Within HSE06 on r²SCAN geometries, an O atom (bonded to 4 In; 3.64 Å from the defect) at an O vacancy holding one H (charge -1; as H on metal; the missing O was bonded to 4 In; nearest metals Ga at 1.6 Å, In at 2.2 Å, In at 2.3 Å, In at 2.6 Å and In at 3.7 Å) in amorphous In-Ga-O with In:Ga = 3:1 (remark: such values missed their lab check; a learned potential made the glass; it may ionize in a larger cell; metals trap two of the electrons, and in HSE06 such forms are almost never as stable as charge +1) is found to have a ¹⁷O quadrupole coupling constant (C_Q) of 2.83 MHz.
Within LAK on r²SCAN geometries, an O atom (bonded to 1 Ga and 2 Zn; 2.88 Å from the defect) at an O vacancy holding two H (charge +2; as one H on metal and a hydroxyl; the missing O was bonded to 2 In and 1 Ga; nearest metals Ga at 1.7 Å, In at 2.0 Å, In at 2.4 Å, Ga at 3.3 Å and Zn at 3.8 Å) in low-density amorphous InGaZnO$_{4}$ (4.75 g/cm³) (remark: such values missed their lab check; a learned potential made the glass) is found to have a ¹⁷O quadrupole coupling constant (C_Q) of 4.14 MHz.
An O atom (of a hydroxyl; neighbours Ga at 1.93 Å (which has 4 O), Zn at 2.12 Å (4 O), Zn at 2.37 Å (3 O); H at 0.979 Å; 0.98 Å from the defect) at interstitial H (charge -1; as a hydroxyl; nearest metals Zn at 2.3 Å, Zn at 2.4 Å, Ga at 2.5 Å, Zn at 2.5 Å and Zn at 2.6 Å) in amorphous Ga-Zn-O with Ga:Zn = 1:5 was studied in LAK on r²SCAN geometries (remark: such values missed their lab check; a learned potential made the glass; it may ionize in a larger cell; metals trap two of the electrons, and in HSE06 such forms are almost never as stable as charge +1; includes a lasting rearrangement of the glass), where its ¹⁷O quadrupole coupling constant (C_Q) equals -5.43 MHz and its quadrupolar asymmetry equals 0.30.
Within LAK on r²SCAN geometries, an O atom (bonded to 3 In and 1 Ga; 3.88 Å from the defect) at interstitial H (charge +1; as a hydroxyl; nearest metals Ga at 2.5 Å, In at 2.6 Å, In at 2.6 Å, Zn at 2.8 Å and In at 2.9 Å) in a-In–Ga–Zn–O with cation ratio In:Ga:Zn = 2:1:1 (remark: such values missed their lab check; a learned potential made the glass) is found to have a ¹⁷O quadrupole coupling constant (C_Q) of 2.73 MHz.
Within LAK on r²SCAN geometries, an O atom (bonded to 4 In; 3.29 Å from the defect) at interstitial H (charge -1; as a hydroxyl; nearest metals In at 2.7 Å, In at 2.8 Å, In at 2.9 Å, In at 3.0 Å and In at 3.1 Å) in amorphous In2O3 (remark: such values missed their lab check; a learned potential made the glass; it may ionize in a larger cell; metals trap two of the electrons, and in HSE06 such forms are almost never as stable as charge +1) is found to have a ¹⁷O quadrupole coupling constant (C_Q) of -1.89 MHz.
An O atom (bonded to 2 In and 1 Ga; 3.99 Å from the defect) at an O vacancy (charge +2; the missing O was bonded to 4 In; nearest metals In at 1.7 Å, In at 2.1 Å, In at 2.3 Å, In at 2.5 Å and Zn at 3.2 Å) in amorphous In-Ga-Zn oxide (In:Ga:Zn = 5:1:6) was studied in HSE06 on r²SCAN geometries (remark: such values missed their lab check; a learned potential made the glass; includes a lasting rearrangement of the glass), where its ¹⁷O quadrupole coupling constant (C_Q) equals 4.03 MHz.
Within r²SCAN with semicore states, an O atom (bonded to 4 In at 2.09 to 2.29 Å) in a-In–Ga–Zn–O with cation ratio In:Ga:Zn = 10:1:1 (sample 4, generated by quenching, no defect introduced) (remark: such values missed their lab check; a learned potential made the glass) is found to have a ¹⁷O quadrupole coupling constant (C_Q) of 2.18 MHz.
Within HSE06 on r²SCAN geometries, an O atom (bonded to 3 In and 1 Zn; 3.44 Å from the defect) at interstitial H (charge +1; as a hydroxyl; nearest metals Zn at 2.4 Å, Zn at 2.6 Å, Zn at 2.9 Å, In at 2.9 Å and In at 3.4 Å) in amorphous In-Ga-Zn oxide (In:Ga:Zn = 1:1:2) (remark: such values missed their lab check; a learned potential made the glass) is found to have a ¹⁷O quadrupole coupling constant (C_Q) of 1.60 MHz.
An O atom (bonded to 1 Ga and 2 Zn; 3.68 Å from the defect) at an O vacancy (charge +2; the missing O was bonded to 2 In, 1 Ga and 1 Zn; nearest metals Ga at 2.1 Å, In at 2.4 Å, In at 2.5 Å, Zn at 2.7 Å and In at 3.0 Å) in a-In–Ga–Zn–O with cation ratio In:Ga:Zn = 4:2:3 was studied in r2SCAN (remark: such values missed their lab check; a learned potential made the glass), where its ¹⁷O quadrupole coupling constant (C_Q) equals 4.83 MHz and its quadrupolar asymmetry equals 0.39.
An O atom (bonded to 1 In and 3 Zn; 2.93 Å from the defect) at an O vacancy holding one H (charge +1; as H on metal; the missing O was bonded to 3 In and 1 Zn; nearest metals Zn at 2.0 Å, In at 2.1 Å, In at 2.2 Å, In at 2.7 Å and Zn at 2.8 Å) in amorphous In-Zn oxide (In:Zn = 1:3) was studied in HSE06 on r²SCAN geometries (remark: such values missed their lab check; a learned potential made the glass), where its ¹⁷O quadrupole coupling constant (C_Q) equals 3.37 MHz.
An O atom (bonded to 1 In, 1 Ga and 2 Zn; 2.61 Å from the defect) at an O vacancy holding two H (charge 0; as two H on metals; the missing O was bonded to 3 In and 1 Ga; nearest metals Ga at 1.9 Å, In at 2.3 Å, In at 2.3 Å, In at 2.4 Å and In at 3.5 Å) in amorphous In-Ga-Zn oxide (In:Ga:Zn = 5:1:3) was studied in LAK on r²SCAN geometries (remark: such values missed their lab check; a learned potential made the glass), where its ¹⁷O quadrupole coupling constant (C_Q) equals 3.09 MHz.
An O atom (bonded to 3 Ga; 3.73 Å from the defect) at interstitial H (charge -1; as a hydroxyl; nearest metals Ga at 2.6 Å, Ga at 2.6 Å, Ga at 2.8 Å, Ga at 2.8 Å and Ga at 2.9 Å) in amorphous Ga2O3 was studied in HSE06 on r²SCAN geometries (remark: such values missed their lab check; a learned potential made the glass; metals trap two of the electrons, and in HSE06 such forms are almost never as stable as charge +1), where its ¹⁷O quadrupole coupling constant (C_Q) equals 3.94 MHz.
An O atom (bonded to 1 Ga and 3 Zn; 2.89 Å from the defect) at an O vacancy (charge 0; the missing O was bonded to 3 Ga; nearest metals Ga at 1.5 Å, Ga at 1.7 Å, Ga at 2.7 Å, Zn at 3.1 Å and Zn at 3.2 Å) in amorphous Ga-Zn oxide (Ga:Zn = 1:1) was studied in LAK on r²SCAN geometries (remark: such values missed their lab check; a learned potential made the glass), where its ¹⁷O quadrupole coupling constant (C_Q) equals 2.60 MHz.
Within r²SCAN with semicore states, an O atom (bonded to 1 In and 3 Zn at 2.01 to 2.30 Å) in amorphous In-Zn-O with In:Zn = 1:1 (sample 2, generated by quenching, no defect introduced) (remark: such values missed their lab check; a learned potential made the glass) is found to have a ¹⁷O quadrupole coupling constant (C_Q) of 3.11 MHz.
Within r2SCAN, an O atom (bonded to 2 In, 1 Ga and 1 Zn; 3.79 Å from the defect) at an O vacancy holding one H (charge +1; as H on metal; the missing O was bonded to 1 In, 1 Ga and 1 Zn; nearest metals Zn at 1.7 Å, Ga at 2.0 Å, In at 2.6 Å, Ga at 3.1 Å and Ga at 3.2 Å) in a-In–Ga–Zn–O with cation ratio In:Ga:Zn = 1:3:2 (remark: such values missed their lab check; a learned potential made the glass; the sign means little, as η is near 1) is found to have a ¹⁷O quadrupole coupling constant (C_Q) of 2.98 MHz and a quadrupolar asymmetry of 0.92.
Within LAK on r²SCAN geometries, an O atom (bonded to 4 In; 3.22 Å from the defect) at interstitial H (charge -1; as H on metal; nearest metals In at 1.8 Å, In at 2.6 Å, In at 2.7 Å, In at 3.0 Å and In at 3.1 Å) in amorphous In-Zn-O with In:Zn = 5:1 (remark: such values missed their lab check; a learned potential made the glass; usually not the lowest form at this charge) is found to have a ¹⁷O quadrupole coupling constant (C_Q) of 2.07 MHz.